{"compound": "a-Al25Si14.7O47N13.3", "method": "r²SCAN with HSE06's shift", "remark": "a learned potential made the glass", "calculated Tauc gap [eV]": 5.315, "refractive index at 633 nm": 1.699}
{"compound": "amorphous Ge20As7Se73", "method": "a learned potential", "density [g/cm³]": 3.960, "number density [atoms/nm³]": 30.803, "mean coordination": 2.473}